Relaxed structures from a DFT study of the W vacancy on Si/W-terminated C11b WSi2(103)

They can include metastable forms and reference structures, such as a clean host or a free molecule. Learned potentials proposed many of the starting structures, and made any amorphous part.

A slab (70 Si and 35 W atoms), relaxed in r2SCAN with the first 42 atoms held:
105
Lattice="11.2399 -6.1991 0 0 12.3981 0 0 0 23" pbc="T T F"
W 6.423 -2.416 6.509
W 9.634 -2.416 6.509
Si 1.606 -0.357 6.5
Si 4.817 -0.357 6.5
Si 8.028 -0.357 6.5
Si 0 1.724 6.518
Si 3.211 1.724 6.518
Si 6.423 1.724 6.518
Si 9.634 1.724 6.518
W 1.606 3.783 6.509
W 4.817 3.783 6.509
W 8.028 3.783 6.509
Si 0 5.842 6.5
Si 3.211 5.842 6.5
Si 6.423 5.842 6.5
Si 9.634 5.842 6.5
Si 1.606 7.923 6.518
Si 4.817 7.923 6.518
Si 8.028 7.923 6.518
W 0 9.982 6.509
W 3.211 9.982 6.509
W 9.634 -4.912 8.53
Si 8.028 -2.853 8.521
Si 3.211 -0.772 8.54
Si 6.423 -0.772 8.54
Si 9.634 -0.772 8.54
W 1.606 1.287 8.53
W 4.817 1.287 8.53
W 8.028 1.287 8.53
Si 0 3.346 8.521
Si 3.211 3.346 8.521
Si 6.423 3.346 8.521
Si 9.634 3.346 8.521
Si 1.606 5.427 8.54
Si 4.817 5.427 8.54
Si 8.028 5.427 8.54
W 0 7.486 8.53
W 3.211 7.486 8.53
W 6.423 7.486 8.53
Si 1.606 9.545 8.521
Si 4.817 9.545 8.521
Si 0 11.627 8.54
W 4.817 -1.196 10.541
W 8.028 -1.196 10.541
W 0 5.003 10.541
W 3.211 5.003 10.541
W 6.423 5.003 10.541
W 9.634 5.003 10.541
W 1.606 11.202 10.541
Si 6.423 -3.257 10.577
Si 9.634 -3.257 10.577
Si 0 0.868 10.559
Si 3.211 0.868 10.559
Si 6.423 0.868 10.559
Si 9.634 0.868 10.559
Si 1.606 2.942 10.577
Si 4.817 2.942 10.577
Si 8.028 2.942 10.577
Si 1.606 7.067 10.559
Si 4.817 7.067 10.559
Si 8.028 7.067 10.559
Si 0 9.141 10.577
Si 3.211 9.141 10.577
W 8.028 -3.667 12.604
Si 3.211 -1.611 12.587
Si 6.423 -1.611 12.587
Si 9.634 -1.611 12.587
Si 1.606 0.445 12.591
Si 4.817 0.445 12.591
Si 8.028 0.445 12.591
W 0 2.532 12.604
W 3.211 2.532 12.604
W 6.423 2.532 12.604
W 9.634 2.532 12.604
Si 1.606 4.588 12.587
Si 4.817 4.588 12.587
Si 8.028 4.588 12.587
Si 0 6.644 12.591
Si 3.211 6.644 12.591
Si 6.423 6.644 12.591
Si 9.634 6.644 12.591
W 1.606 8.731 12.604
W 4.817 8.731 12.604
Si 0 10.787 12.587
W 0 0.013 14.483
W 3.211 0.013 14.483
W 6.423 0.013 14.483
W 9.634 0.013 14.483
W 1.606 6.212 14.483
W 4.817 6.212 14.483
W 8.028 6.212 14.483
Si 4.817 -1.951 14.572
Si 8.028 -1.951 14.572
Si 0 4.248 14.572
Si 3.211 4.248 14.572
Si 6.423 4.248 14.572
Si 9.634 4.248 14.572
Si 1.606 10.447 14.572
Si 9.634 -4.162 14.657
Si 1.606 2.037 14.657
Si 4.817 2.037 14.657
Si 8.028 2.037 14.657
Si 0 8.236 14.657
Si 3.211 8.236 14.657
Si 6.423 8.236 14.657

A slab (70 Si and 34 W atoms), relaxed in r2SCAN with the first 42 atoms held:
104
Lattice="11.2399 -6.1991 0 0 12.3981 0 0 0 23" pbc="T T F"
W 6.423 -2.416 6.509
W 9.634 -2.416 6.509
Si 1.606 -0.357 6.5
Si 4.817 -0.357 6.5
Si 8.028 -0.357 6.5
Si 0 1.724 6.518
Si 3.211 1.724 6.518
Si 6.423 1.724 6.518
Si 9.634 1.724 6.518
W 1.606 3.783 6.509
W 4.817 3.783 6.509
W 8.028 3.783 6.509
Si 0 5.842 6.5
Si 3.211 5.842 6.5
Si 6.423 5.842 6.5
Si 9.634 5.842 6.5
Si 1.606 7.923 6.518
Si 4.817 7.923 6.518
Si 8.028 7.923 6.518
W 0 9.982 6.509
W 3.211 9.982 6.509
W 9.634 -4.912 8.53
Si 8.028 -2.853 8.521
Si 3.211 -0.772 8.54
Si 6.423 -0.772 8.54
Si 9.634 -0.772 8.54
W 1.606 1.287 8.53
W 4.817 1.287 8.53
W 8.028 1.287 8.53
Si 0 3.346 8.521
Si 3.211 3.346 8.521
Si 6.423 3.346 8.521
Si 9.634 3.346 8.521
Si 1.606 5.427 8.54
Si 4.817 5.427 8.54
Si 8.028 5.427 8.54
W 0 7.486 8.53
W 3.211 7.486 8.53
W 6.423 7.486 8.53
Si 1.606 9.545 8.521
Si 4.817 9.545 8.521
Si 0 11.627 8.54
W 4.819 -1.197 10.536
W 8.033 -1.195 10.528
Si 9.635 0.867 10.549
W 0 4.993 10.546
W 3.207 5.004 10.528
W 6.421 5.002 10.536
Si 1.605 7.066 10.549
Si 6.424 -3.262 10.566
Si 9.636 -3.273 10.587
Si 0 0.863 10.588
Si 3.189 0.857 10.584
Si 6.425 0.867 10.552
Si 1.604 2.926 10.587
Si 4.816 2.937 10.566
Si 8.023 2.945 10.566
W 9.644 5.006 10.571
Si 4.815 7.066 10.552
Si 8.05 7.056 10.584
Si 3.217 9.144 10.566
Si 0 9.155 10.577
W 1.596 11.205 10.571
W 8.011 -3.665 12.585
Si 3.222 -1.61 12.582
Si 6.44 -1.62 12.572
Si 9.627 -1.602 12.575
Si 4.822 0.44 12.575
Si 8.036 0.451 12.571
W 0 2.518 12.648
W 3.229 2.534 12.585
W 6.427 2.522 12.584
W 9.637 2.54 12.585
Si 1.612 4.597 12.575
Si 4.799 4.579 12.572
Si 8.018 4.59 12.582
Si 3.204 6.65 12.571
Si 6.418 6.639 12.575
Si 0 6.66 12.571
W 1.603 8.739 12.585
W 4.813 8.721 12.584
Si 0 10.771 12.648
Si 1.541 0.425 12.728
Si 9.699 6.624 12.728
W 3.272 0.014 14.507
W 6.448 0.002 14.463
W 9.662 0.038 14.468
Si 0 4.263 14.527
W 1.578 6.237 14.468
W 4.792 6.202 14.463
W 7.968 6.213 14.507
Si 4.904 -1.98 14.564
Si 8.101 -1.951 14.571
Si 8.04 2.03 14.636
Si 9.438 4.145 14.649
Si 3.139 4.248 14.571
Si 6.336 4.219 14.564
Si 3.199 8.229 14.636
Si 1.801 10.345 14.649
Si 9.488 -4.152 14.658
Si 1.752 2.047 14.658
Si 4.863 2.034 14.652
Si 6.377 8.233 14.652
Si 0 8.366 14.653

A slab (70 Si and 34 W atoms), relaxed in r2SCAN with the first 42 atoms held:
104
Lattice="11.2399 -6.1991 0 0 12.3981 0 0 0 23" pbc="T T F"
W 6.423 -2.416 6.509
W 9.634 -2.416 6.509
Si 1.606 -0.357 6.5
Si 4.817 -0.357 6.5
Si 8.028 -0.357 6.5
Si 0 1.724 6.518
Si 3.211 1.724 6.518
Si 6.423 1.724 6.518
Si 9.634 1.724 6.518
W 1.606 3.783 6.509
W 4.817 3.783 6.509
W 8.028 3.783 6.509
Si 0 5.842 6.5
Si 3.211 5.842 6.5
Si 6.423 5.842 6.5
Si 9.634 5.842 6.5
Si 1.606 7.923 6.518
Si 4.817 7.923 6.518
Si 8.028 7.923 6.518
W 0 9.982 6.509
W 3.211 9.982 6.509
W 9.634 -4.912 8.53
Si 8.028 -2.853 8.521
Si 3.211 -0.772 8.54
Si 6.423 -0.772 8.54
Si 9.634 -0.772 8.54
W 1.606 1.287 8.53
W 4.817 1.287 8.53
W 8.028 1.287 8.53
Si 0 3.346 8.521
Si 3.211 3.346 8.521
Si 6.423 3.346 8.521
Si 9.634 3.346 8.521
Si 1.606 5.427 8.54
Si 4.817 5.427 8.54
Si 8.028 5.427 8.54
W 0 7.486 8.53
W 3.211 7.486 8.53
W 6.423 7.486 8.53
Si 1.606 9.545 8.521
Si 4.817 9.545 8.521
Si 0 11.627 8.54
W 8.03 -1.198 10.536
W 0.005 5.004 10.528
W 3.211 4.993 10.546
W 6.418 5.004 10.528
W 9.632 5.002 10.536
Si 1.606 7.067 10.55
Si 4.816 7.067 10.55
Si 6.428 -3.254 10.566
Si 9.635 -3.262 10.565
W 4.807 -1.193 10.571
Si 0.022 0.857 10.584
Si 3.211 0.863 10.589
Si 6.401 0.857 10.584
Si 9.637 0.867 10.552
Si 1.607 2.925 10.587
Si 4.815 2.926 10.587
Si 8.028 2.937 10.565
Si 11.234 2.945 10.566
Si 8.026 7.066 10.552
Si 3.211 9.156 10.578
W 1.615 11.205 10.571
W 8.024 -3.677 12.585
W 11.222 -3.665 12.585
Si 3.211 -1.627 12.648
Si 6.433 -1.61 12.582
Si 9.652 -1.62 12.572
Si 8.033 0.439 12.575
W 3.212 2.518 12.649
W 6.44 2.535 12.585
W 9.638 2.522 12.584
Si 1.599 4.596 12.575
Si 4.823 4.596 12.575
Si 8.011 4.579 12.572
Si 11.23 4.59 12.582
Si 9.63 6.638 12.575
Si 0.007 6.65 12.571
Si 3.211 6.659 12.572
Si 6.415 6.65 12.571
W 1.608 8.74 12.585
W 4.814 8.74 12.585
Si 1.671 0.425 12.728
Si 4.752 0.425 12.729
W 6.483 0.013 14.508
W 9.659 0.002 14.463
Si 3.211 4.263 14.528
W 1.633 6.237 14.468
W 4.789 6.237 14.469
W 8.004 6.201 14.463
W 11.18 6.212 14.507
Si 8.115 -1.979 14.563
Si 0.072 4.248 14.57
Si 6.351 4.248 14.569
Si 9.549 4.22 14.563
Si 0.012 8.229 14.636
Si 6.411 8.228 14.636
Si 9.59 -4.166 14.651
Si 5.016 -2.056 14.652
Si 1.458 2.047 14.658
Si 4.965 2.047 14.658
Si 8.073 2.033 14.651
Si 3.212 8.366 14.654
Si 1.407 10.343 14.651

A slab (70 Si and 34 W atoms), relaxed in r2SCAN with the first 42 atoms held:
104
Lattice="11.2399 -6.1991 0 0 12.3981 0 0 0 23" pbc="T T F"
W 6.423 -2.416 6.509
W 9.634 -2.416 6.509
Si 1.606 -0.357 6.5
Si 4.817 -0.357 6.5
Si 8.028 -0.357 6.5
Si 0 1.724 6.518
Si 3.211 1.724 6.518
Si 6.423 1.724 6.518
Si 9.634 1.724 6.518
W 1.606 3.783 6.509
W 4.817 3.783 6.509
W 8.028 3.783 6.509
Si 0 5.842 6.5
Si 3.211 5.842 6.5
Si 6.423 5.842 6.5
Si 9.634 5.842 6.5
Si 1.606 7.923 6.518
Si 4.817 7.923 6.518
Si 8.028 7.923 6.518
W 0 9.982 6.509
W 3.211 9.982 6.509
W 9.634 -4.912 8.53
Si 8.028 -2.853 8.521
Si 3.211 -0.772 8.54
Si 6.423 -0.772 8.54
Si 9.634 -0.772 8.54
W 1.606 1.287 8.53
W 4.817 1.287 8.53
W 8.028 1.287 8.53
Si 0 3.346 8.521
Si 3.211 3.346 8.521
Si 6.423 3.346 8.521
Si 9.634 3.346 8.521
Si 1.606 5.427 8.54
Si 4.817 5.427 8.54
Si 8.028 5.427 8.54
W 0 7.486 8.53
W 3.211 7.486 8.53
W 6.423 7.486 8.53
Si 1.606 9.545 8.521
Si 4.817 9.545 8.521
Si 0 11.627 8.54
W 4.816 -1.203 10.539
W 8.028 -1.195 10.542
Si 3.231 0.877 10.528
W 0.001 4.995 10.546
W 3.207 5.005 10.537
W 6.425 5.002 10.541
Si 11.235 -5.335 10.561
Si 6.423 -3.257 10.583
Si 9.645 -3.271 10.591
Si 6.426 0.869 10.558
Si 9.637 0.866 10.561
Si 1.604 2.936 10.564
Si 4.809 2.935 10.584
Si 8.023 2.943 10.582
W 9.642 5.004 10.58
Si 1.602 7.055 10.565
Si 4.806 7.066 10.561
Si 8.029 7.071 10.557
Si 0.002 9.135 10.575
Si 3.211 9.137 10.573
W 1.597 11.208 10.552
Si 1.729 0.542 12.489
W 3.244 2.544 12.543
W 8.022 -3.674 12.62
W 11.208 -3.712 12.569
Si 3.162 -1.626 12.583
Si 6.422 -1.607 12.58
Si 9.632 -1.61 12.586
Si 4.801 0.434 12.578
Si 8.031 0.45 12.589
W 6.412 2.524 12.635
W 9.641 2.54 12.605
Si 1.585 4.51 12.625
Si 4.827 4.604 12.562
Si 8.039 4.586 12.599
Si 0.011 6.633 12.595
Si 3.18 6.624 12.599
Si 6.428 6.655 12.581
Si 9.586 6.653 12.6
W 1.588 8.72 12.585
W 4.807 8.737 12.614
Si 0.008 10.767 12.607
Si 0.315 0.215 14.35
Si 4.806 -1.892 14.523
W 3.116 -0.026 14.468
W 6.406 0.024 14.473
W 9.65 0.02 14.481
Si 3.245 4.275 14.524
W 1.557 6.137 14.51
W 4.844 6.217 14.468
W 8.014 6.228 14.512
Si 11.166 -1.997 14.582
Si 8.019 -1.931 14.579
Si 4.717 1.99 14.625
Si 6.378 4.253 14.563
Si 9.642 -4.15 14.663
Si 8.031 1.985 14.678
Si 3.184 8.129 14.654
Si 0.005 8.335 14.679
Si 6.425 8.259 14.682
Si 9.265 4.032 14.77
Si 1.927 10.136 14.791

A slab (70 Si and 34 W atoms), relaxed in r2SCAN with the first 42 atoms held:
104
Lattice="11.2399 -6.1991 0 0 12.3981 0 0 0 23" pbc="T T F"
W 6.423 -2.416 6.509
W 9.634 -2.416 6.509
Si 1.606 -0.357 6.5
Si 4.817 -0.357 6.5
Si 8.028 -0.357 6.5
Si 0 1.724 6.518
Si 3.211 1.724 6.518
Si 6.423 1.724 6.518
Si 9.634 1.724 6.518
W 1.606 3.783 6.509
W 4.817 3.783 6.509
W 8.028 3.783 6.509
Si 0 5.842 6.5
Si 3.211 5.842 6.5
Si 6.423 5.842 6.5
Si 9.634 5.842 6.5
Si 1.606 7.923 6.518
Si 4.817 7.923 6.518
Si 8.028 7.923 6.518
W 0 9.982 6.509
W 3.211 9.982 6.509
W 9.634 -4.912 8.53
Si 8.028 -2.853 8.521
Si 3.211 -0.772 8.54
Si 6.423 -0.772 8.54
Si 9.634 -0.772 8.54
W 1.606 1.287 8.53
W 4.817 1.287 8.53
W 8.028 1.287 8.53
Si 0 3.346 8.521
Si 3.211 3.346 8.521
Si 6.423 3.346 8.521
Si 9.634 3.346 8.521
Si 1.606 5.427 8.54
Si 4.817 5.427 8.54
Si 8.028 5.427 8.54
W 0 7.486 8.53
W 3.211 7.486 8.53
W 6.423 7.486 8.53
Si 1.606 9.545 8.521
Si 4.817 9.545 8.521
Si 0 11.627 8.54
W 8.024 -1.193 10.528
W 6.427 5.008 10.525
W 1.587 11.204 10.499
Si 11.226 -5.338 10.581
Si 6.429 -3.254 10.558
Si 9.64 -3.272 10.573
W 4.805 -1.195 10.565
W 11.238 -1.206 10.566
Si 3.205 0.866 10.581
Si 6.417 0.864 10.563
Si 9.644 0.868 10.57
Si 1.603 2.937 10.591
Si 4.81 2.93 10.576
Si 8.033 2.948 10.57
Si 11.237 2.943 10.606
W 3.209 4.993 10.554
W 9.663 5.005 10.596
Si 1.592 7.06 10.575
Si 4.814 7.066 10.556
Si 8.05 7.055 10.572
Si 3.209 9.112 10.557
Si 3.177 -1.66 12.441
W 8.016 -3.673 12.543
Si 1.57 0.443 12.507
W 6.422 2.53 12.533
Si 6.426 6.656 12.549
W 11.229 -3.674 12.636
Si 6.432 -1.631 12.606
Si 9.597 -1.63 12.579
Si 8.022 0.449 12.562
Si 4.838 0.492 12.635
W 3.234 2.528 12.644
W 9.615 2.54 12.614
Si 1.595 4.6 12.618
Si 4.839 4.596 12.573
Si 8.039 4.577 12.591
Si 3.21 6.641 12.601
W 1.65 8.746 12.561
W 4.829 8.742 12.591
Si 11.231 0.492 12.653
Si 9.654 6.632 12.681
Si 0.092 10.724 12.768
Si 11.229 -1.898 14.528
Si 4.57 -1.696 14.497
W 2.15 -0.948 14.494
W 6.462 0.02 14.491
W 9.549 -0.046 14.507
Si 3.202 4.337 14.537
W 4.881 6.231 14.473
W 7.957 6.211 14.486
W 1.577 6.251 14.524
Si 9.495 -4.18 14.605
Si 1.607 1.583 14.557
Si 4.987 2.079 14.644
Si 6.361 4.187 14.61
Si 3.371 8.195 14.616
Si 7.976 -2.073 14.667
Si 7.974 1.989 14.707
Si 6.497 8.289 14.659
Si 9.193 4.05 14.845
Si 10.549 2.069 15.086
Si 1.389 9.214 15.179

A slab (70 Si and 34 W atoms), relaxed in r2SCAN with the first 42 atoms held:
104
Lattice="11.2399 -6.1991 0 0 12.3981 0 0 0 23" pbc="T T F"
W 6.423 -2.416 6.509
W 9.634 -2.416 6.509
Si 1.606 -0.357 6.5
Si 4.817 -0.357 6.5
Si 8.028 -0.357 6.5
Si 0 1.724 6.518
Si 3.211 1.724 6.518
Si 6.423 1.724 6.518
Si 9.634 1.724 6.518
W 1.606 3.783 6.509
W 4.817 3.783 6.509
W 8.028 3.783 6.509
Si 0 5.842 6.5
Si 3.211 5.842 6.5
Si 6.423 5.842 6.5
Si 9.634 5.842 6.5
Si 1.606 7.923 6.518
Si 4.817 7.923 6.518
Si 8.028 7.923 6.518
W 0 9.982 6.509
W 3.211 9.982 6.509
W 9.634 -4.912 8.53
Si 8.028 -2.853 8.521
Si 3.211 -0.772 8.54
Si 6.423 -0.772 8.54
Si 9.634 -0.772 8.54
W 1.606 1.287 8.53
W 4.817 1.287 8.53
W 8.028 1.287 8.53
Si 0 3.346 8.521
Si 3.211 3.346 8.521
Si 6.423 3.346 8.521
Si 9.634 3.346 8.521
Si 1.606 5.427 8.54
Si 4.817 5.427 8.54
Si 8.028 5.427 8.54
W 0 7.486 8.53
W 3.211 7.486 8.53
W 6.423 7.486 8.53
Si 1.606 9.545 8.521
Si 4.817 9.545 8.521
Si 0 11.627 8.54
W 8.019 -1.198 10.521
W 6.432 5.001 10.521
Si 11.205 -5.325 10.564
Si 6.432 -3.269 10.56
Si 9.639 -3.269 10.577
W 4.809 -1.203 10.571
Si 3.246 0.874 10.564
Si 6.41 0.857 10.565
Si 9.635 0.858 10.559
Si 1.606 2.949 10.583
Si 4.812 2.93 10.577
Si 8.019 2.93 10.56
Si 11.232 2.914 10.596
W 0.002 4.998 10.554
W 3.21 4.998 10.554
W 9.642 4.997 10.571
Si 1.606 7.054 10.575
Si 4.817 7.057 10.559
Si 8.041 7.056 10.566
Si 3.219 9.113 10.596
W 1.606 11.212 10.59
Si 1.606 0.597 12.385
W 8.034 -3.682 12.536
W 6.417 2.518 12.536
W 11.215 -3.642 12.628
Si 3.438 -1.706 12.588
Si 6.431 -1.646 12.595
Si 9.609 -1.604 12.556
Si 7.998 0.422 12.554
Si 11.231 0.48 12.635
W 9.577 2.486 12.588
W 3.236 2.557 12.628
Si 11.014 4.493 12.587
Si 1.606 4.607 12.616
Si 4.843 4.595 12.556
Si 8.021 4.553 12.595
Si 6.453 6.621 12.554
Si 3.22 6.679 12.635
W 4.874 8.685 12.588
W 1.606 8.752 12.59
Si 4.831 0.491 12.663
Si 9.621 6.69 12.663
W 1.606 11.108 13.994
W 6.461 -0.006 14.49
W 9.567 -0.011 14.475
Si 1.605 1.326 14.519
Si 3.208 4.35 14.51
Si 0.004 4.35 14.51
W 4.884 6.188 14.475
W 7.99 6.193 14.49
W 1.606 6.292 14.516
Si 9.475 -4.164 14.649
Si 8.106 -2.032 14.611
Si 4.977 2.035 14.649
Si 6.345 4.167 14.611
Si 7.973 1.953 14.692
Si 6.477 8.152 14.692
Si 5.294 -2.204 14.893
Si 9.158 3.996 14.893
Si 10.569 2.116 15.137
Si 3.881 8.315 15.137
Si 1.605 8.918 15.189

A slab (120 Si and 60 W atoms), relaxed in r2SCAN with the first 72 atoms held:
180
Lattice="9.6342 -12.3981 0 9.6342 12.3981 0 0 0 23" pbc="T T F"
Si 9.634 -10.674 6.518
W 8.028 -8.615 6.509
W 11.24 -8.615 6.509
Si 6.423 -6.556 6.5
Si 9.634 -6.556 6.5
Si 12.846 -6.556 6.5
Si 4.817 -4.475 6.518
Si 8.028 -4.475 6.518
Si 11.24 -4.475 6.518
Si 14.451 -4.475 6.518
W 3.211 -2.416 6.509
W 6.423 -2.416 6.509
W 9.634 -2.416 6.509
W 12.846 -2.416 6.509
W 16.057 -2.416 6.509
Si 1.606 -0.357 6.5
Si 4.817 -0.357 6.5
Si 8.028 -0.357 6.5
Si 11.24 -0.357 6.5
Si 14.451 -0.357 6.5
Si 17.663 -0.357 6.5
Si 3.211 1.724 6.518
Si 6.423 1.724 6.518
Si 9.634 1.724 6.518
Si 12.846 1.724 6.518
Si 16.057 1.724 6.518
W 4.817 3.783 6.509
W 8.028 3.783 6.509
W 11.24 3.783 6.509
W 14.451 3.783 6.509
Si 6.423 5.842 6.5
Si 9.634 5.842 6.5
Si 12.846 5.842 6.5
Si 8.028 7.923 6.518
Si 11.24 7.923 6.518
W 9.634 9.982 6.509
Si 9.634 -9.052 8.521
Si 8.028 -6.971 8.54
Si 11.24 -6.971 8.54
W 6.423 -4.912 8.53
W 9.634 -4.912 8.53
W 12.846 -4.912 8.53
Si 4.817 -2.853 8.521
Si 8.028 -2.853 8.521
Si 11.24 -2.853 8.521
Si 14.451 -2.853 8.521
Si 3.211 -0.772 8.54
Si 6.423 -0.772 8.54
Si 9.634 -0.772 8.54
Si 12.846 -0.772 8.54
Si 16.057 -0.772 8.54
W 1.606 1.287 8.53
W 4.817 1.287 8.53
W 8.028 1.287 8.53
W 11.24 1.287 8.53
W 14.451 1.287 8.53
W 17.663 1.287 8.53
Si 3.211 3.346 8.521
Si 6.423 3.346 8.521
Si 9.634 3.346 8.521
Si 12.846 3.346 8.521
Si 16.057 3.346 8.521
Si 4.817 5.427 8.54
Si 8.028 5.427 8.54
Si 11.24 5.427 8.54
Si 14.451 5.427 8.54
W 6.423 7.486 8.53
W 9.634 7.486 8.53
W 12.846 7.486 8.53
Si 8.028 9.545 8.521
Si 11.24 9.545 8.521
Si 9.634 11.627 8.54
W 6.423 -7.395 10.542
W 9.634 -7.395 10.542
W 12.846 -7.395 10.542
W 1.606 -1.196 10.542
W 4.817 -1.196 10.542
W 8.028 -1.196 10.542
W 11.24 -1.196 10.542
W 14.451 -1.196 10.542
W 17.663 -1.196 10.542
W 6.423 5.004 10.542
W 9.634 5.003 10.542
W 12.846 5.004 10.542
Si 9.634 -11.53 10.56
Si 8.028 -9.457 10.575
Si 11.24 -9.457 10.575
Si 4.817 -5.331 10.56
Si 8.028 -5.331 10.56
Si 11.24 -5.331 10.56
Si 14.451 -5.331 10.56
Si 3.211 -3.258 10.575
Si 6.423 -3.257 10.575
Si 9.634 -3.258 10.575
Si 12.846 -3.258 10.575
Si 16.057 -3.258 10.575
Si 3.211 0.868 10.56
Si 6.423 0.868 10.56
Si 9.634 0.868 10.56
Si 12.846 0.868 10.56
Si 16.057 0.868 10.56
Si 4.817 2.942 10.575
Si 8.028 2.942 10.575
Si 11.24 2.942 10.575
Si 14.451 2.942 10.575
Si 8.028 7.067 10.56
Si 11.24 7.067 10.56
Si 9.634 9.141 10.575
W 9.634 -9.867 12.604
Si 8.028 -7.81 12.587
Si 11.24 -7.81 12.587
Si 6.423 -5.756 12.592
Si 9.634 -5.756 12.592
Si 12.846 -5.756 12.592
W 4.817 -3.668 12.604
W 8.028 -3.668 12.604
W 11.24 -3.668 12.604
W 14.451 -3.668 12.604
Si 3.211 -1.611 12.587
Si 6.423 -1.611 12.587
Si 9.634 -1.611 12.587
Si 12.846 -1.611 12.587
Si 16.057 -1.611 12.587
Si 1.606 0.443 12.592
Si 4.817 0.443 12.592
Si 8.028 0.443 12.592
Si 11.24 0.443 12.592
Si 14.451 0.443 12.592
Si 17.663 0.443 12.592
W 3.211 2.531 12.604
W 6.423 2.531 12.604
W 9.634 2.531 12.604
W 12.846 2.531 12.604
W 16.057 2.531 12.604
Si 4.817 4.588 12.587
Si 8.028 4.588 12.587
Si 11.24 4.588 12.587
Si 14.451 4.588 12.587
Si 6.423 6.642 12.592
Si 9.634 6.642 12.592
Si 12.846 6.642 12.592
W 8.028 8.73 12.604
W 11.24 8.73 12.604
Si 9.634 10.787 12.587
W 9.634 -12.386 14.488
W 4.817 -6.187 14.488
W 8.028 -6.187 14.488
W 11.24 -6.187 14.488
W 14.451 -6.187 14.488
W 3.211 0.012 14.488
W 6.423 0.012 14.488
W 9.634 0.012 14.488
W 12.846 0.012 14.488
W 16.057 0.012 14.488
W 8.028 6.211 14.488
W 11.24 6.211 14.488
Si 6.423 -8.15 14.566
Si 9.634 -8.15 14.566
Si 12.846 -8.15 14.566
Si 1.606 -1.951 14.566
Si 4.817 -1.951 14.566
Si 8.028 -1.951 14.566
Si 11.24 -1.951 14.566
Si 14.451 -1.951 14.566
Si 17.663 -1.951 14.566
Si 6.423 4.248 14.566
Si 9.634 4.248 14.566
Si 12.846 4.248 14.566
Si 6.423 -4.163 14.656
Si 9.634 -4.163 14.656
Si 12.846 -4.163 14.656
Si 1.606 2.036 14.656
Si 4.817 2.036 14.656
Si 8.028 2.036 14.656
Si 11.24 2.036 14.656
Si 14.451 2.036 14.656
Si 17.663 2.036 14.656
Si 6.423 8.235 14.656
Si 9.634 8.235 14.656
Si 12.846 8.235 14.656
